Calculations on a Zn atom (neighbours O at 1.99, 1.99, 1.99 and 2.00 Å; nearest metal Zn at 2.81 Å; 4.59 Å from the defect) at an O vacancy (charge +1; the missing O was bonded to 1 In, 1 Ga and 2 Zn; nearest metals Ga at 1.9 Å, Zn at 2.3 Å, In at 2.4 Å, Zn at 2.4 Å and In at 3.6 Å) in non-crystalline InGaZnO4 with HSE06 on r2SCAN geometries (remark: a learned potential made the glass; it may ionize in a larger cell; this form is never the stable one in HSE06) yield an integrated s spin density within the atom's PAW sphere of 0.004 electrons, a p-electron spin moment of the atom within its PAW sphere of 0.003 electrons and a net spin of d character in the atom's projector augmented-wave sphere of 0.001 electrons.